Calculated properties

At the HSE level, Al on In's site next to Al on In's site in bixbyite In2O3 (Ia-3) (charge +1, spin 1/2, on the In site with 6 O at a mean 2.18 Å and the In site with 6 O at a mean 2.19 Å, about C1 symmetry, nucleus: Al with 5 O at 1.84 to 1.95 Å, part of the defect, 2.85 Å from the atom with the most spin) (remark: the isotropic part lacks core polarization) shows an aluminum-27 A-tensor principal value closest to zero of -1.92 MHz, a principal ²⁷Al hyperfine coupling of second-largest magnitude of -3.46 MHz and a largest-magnitude principal value of the ²⁷Al hyperfine tensor of -3.50 MHz.
At the HSE level, a boron–vacancy defect pair (B_Al–V_N) in w-AlN (charge 0, spin 1/2, about Cs symmetry, nucleus: Al with 3 N at 1.90 to 1.92 Å, 3.34 Å from the atom with the most spin, mean of 2 alike) (remark: the isotropic part lacks core polarization) shows an aluminum-27 A-tensor principal value closest to zero of 0.91 MHz, a principal ²⁷Al hyperfine coupling of second-largest magnitude of 2.66 MHz and a largest-magnitude principal value of the ²⁷Al hyperfine tensor of 10.5 MHz.
According to HSE, Pt on Al's site in alpha-Al2O3 (R-3c) (charge +2, spin 1/2, about C1 symmetry, nucleus: Al with 6 O at 1.84 to 1.97 Å, 3.35 Å from the atom with the most spin) (remark: the isotropic part lacks core polarization) has an aluminum-27 A-tensor principal value closest to zero of -8.40 MHz, a principal ²⁷Al hyperfine coupling of second-largest magnitude of -10.2 MHz and a largest-magnitude principal value of the ²⁷Al hyperfine tensor of -10.4 MHz.
According to HSE, an aluminum–zinc defect pair (Al_Ga–Zn_Ga) in beta-Ga2O3 (C2/m) (charge +1, spin 1, on the Ga site with 4 O at a mean 1.84 Å and the Ga site with 6 O at a mean 2.00 Å, about C1 symmetry, nucleus: Al with 6 O at 1.87 to 1.99 Å, part of the defect, 1.97 Å from the atom with the most spin) (remark: the isotropic part lacks core polarization) has an aluminum-27 A-tensor principal value closest to zero of -7.18 MHz, a principal ²⁷Al hyperfine coupling of second-largest magnitude of -8.52 MHz and a largest-magnitude principal value of the ²⁷Al hyperfine tensor of -8.84 MHz.
According to HSE, an aluminum–yttrium defect pair (Al_Zr–Y_Zr) in ordered Hf0.5Zr0.5O2 (Pc) (polar orthorhombic phase, Hf and Zr in alternate (001) planes, charge -1, spin 1/2, about C1 symmetry, nucleus: Al with 6 O at 1.91 to 2.01 Å, part of the defect, 1.91 Å from the atom with the most spin) (remark: this charge is never the stable one; the isotropic part lacks core polarization) has an aluminum-27 A-tensor principal value closest to zero of -27.3 MHz, a principal ²⁷Al hyperfine coupling of second-largest magnitude of -30.1 MHz and a largest-magnitude principal value of the ²⁷Al hyperfine tensor of -30.5 MHz.
At the HSE level, an aluminum–phosphorus defect pair (Al_Si–P_Si) in zircon-type ZrSiO4 (charge +1, spin 1/2, about Cs symmetry, nucleus: Al with 4 O at 1.71 to 1.81 Å, part of the defect, 1.81 Å from the atom with the most spin) (remark: the isotropic part lacks core polarization) shows an aluminum-27 A-tensor principal value closest to zero of -19.1 MHz, a principal ²⁷Al hyperfine coupling of second-largest magnitude of -23.0 MHz and a largest-magnitude principal value of the ²⁷Al hyperfine tensor of -23.8 MHz.
At the HSE level, Al on C's site next to O on C's site in C (Fd-3m) (charge 0, spin 1/2, about Cs symmetry, nucleus: Al with 1 O at 1.71 Å and 3 C at 1.77 to 1.80 Å, part of the defect, 2.66 Å from the atom with the most spin) (remark: the isotropic part lacks core polarization) shows an aluminum-27 A-tensor principal value closest to zero of -0.96 MHz, a principal ²⁷Al hyperfine coupling of second-largest magnitude of -4.39 MHz and a largest-magnitude principal value of the ²⁷Al hyperfine tensor of -5.10 MHz.
According to HSE, an aluminum–aluminum defect pair (Al_Sn–Al_Sn) in rutile SnO2 (P42/mnm) (charge 0, spin 1, about C1 symmetry, nucleus: Al with 6 O at 1.87 to 2.17 Å, part of the defect, 2.17 Å from the atom with the most spin) (remark: the isotropic part lacks core polarization) has an aluminum-27 A-tensor principal value closest to zero of -4.49 MHz, a principal ²⁷Al hyperfine coupling of second-largest magnitude of -5.97 MHz and a largest-magnitude principal value of the ²⁷Al hyperfine tensor of -6.08 MHz.